Computed values

glassy InGaZnO4, In atom (with a share of the trapped electrons; neighbours O at 2.14, 2.16, 2.28 and 2.58 Å; nearest metal Zn at 2.55 Å; 3.28 Å from the defect) at interstitial H (charge -1; as a hydroxyl; nearest metals Zn at 2.5 Å, Ga at 2.6 Å, Ga at 2.6 Å, Zn at 2.7 Å and In at 3.0 Å) by r2SCAN ΔSCF (remark: not checked against measurements; a learned potential made the glass; it may ionize in a larger cell; metals trap two of the electrons, and in HSE06 such forms are almost never as stable as charge +1; includes a lasting rearrangement of the glass; without the cell's charged background, about 0.2 eV higher per unit of positive charge) -> ΔE_B(In 3d) with respect to the pristine-film In average -0.55 eV